DFT results

Calculations on Al6Ti4ZrHf3 [Imm2] with TM (remark: doubtful: it includes the strain energy of another functional's geometry) yield a ΔE_mix vs. P6/mmm Hf2Ti2Al3 and P6/mmm Zr2Ti2Al3 of 0.517 meV/atom.